{"compound": "cubic Ag2O(110)/tetragonal CuInSe2(110) heterojunction", "method": "r2SCAN+rVV10 with HSE06 band edges", "valence offset (film less substrate) [eV]": -0.243, "conduction offset (film less substrate) [eV]": 0.0459}
{"compound": "cubic LiCl(100)/orthorhombic BaSiO3(001) heterojunction", "method": "r2SCAN+rVV10 with HSE06 band edges", "valence offset (film less substrate) [eV]": -0.541, "conduction offset (film less substrate) [eV]": 0.893}
{"compound": "rock-salt MgO(100)/cubic CsF(100) heterojunction, fit 2", "method": "r2SCAN+rVV10 with HSE06 band edges", "valence offset (film less substrate) [eV]": 1.54, "conduction offset (film less substrate) [eV]": 0.891}
{"compound": "cubic NaF(100)/tetragonal WO3(001) heterojunction", "method": "r2SCAN+rVV10 with HSE06 band edges", "valence offset (film less substrate) [eV]": 0.135, "conduction offset (film less substrate) [eV]": 7.31}
{"compound": "δ-ZnCl2(010)/tetragonal K2HgO2(001) heterojunction", "method": "r2SCAN+rVV10 with HSE06 band edges", "valence offset (film less substrate) [eV]": -4.54, "conduction offset (film less substrate) [eV]": -2.26}
{"compound": "orthorhombic YAlO3(110)/rhombohedral Ga2O3(0001) heterojunction", "method": "r2SCAN+rVV10 with HSE06 band edges", "valence offset (film less substrate) [eV]": -0.549, "conduction offset (film less substrate) [eV]": 2.17}
{"compound": "rhombohedral RbLuO2(0001)/rhombohedral RbYS2(0001) heterojunction, fit 2", "method": "r2SCAN+rVV10 with HSE06 band edges", "valence offset (film less substrate) [eV]": -0.200, "conduction offset (film less substrate) [eV]": 1.75}
{"compound": "rhombohedral AlF3(10-14)/cubic KZnF3(110) heterojunction", "method": "r2SCAN+rVV10 with HSE06 band edges", "valence offset (film less substrate) [eV]": -2.06, "conduction offset (film less substrate) [eV]": 2.31}
{"compound": "cubic BAs(110)/monoclinic As2Se3(010) heterojunction", "method": "r2SCAN+rVV10 with HSE06 band edges", "valence offset (film less substrate) [eV]": 0.589, "conduction offset (film less substrate) [eV]": 0.379}
{"compound": "P-3m1 Ge2As2Te5(0001) on Fm-3m CaO(100)", "method": "r2SCAN+rVV10 with HSE06 band edges", "valence offset (film less substrate) [eV]": 0.974, "conduction offset (film less substrate) [eV]": -3.89}
{"compound": "cubic SrF2(111)/trigonal Pr2O3(0001) heterojunction", "method": "r2SCAN+rVV10 with HSE06 band edges", "remark": "4f levels left out", "valence offset (film less substrate) [eV]": -3.12, "conduction offset (film less substrate) [eV]": 0.751}
{"compound": "R-3m B6P(0001) on F-43m SiC(111)B, fit 2", "method": "r2SCAN+rVV10 with HSE06 band edges", "valence offset (film less substrate) [eV]": 0.169, "conduction offset (film less substrate) [eV]": 1.15}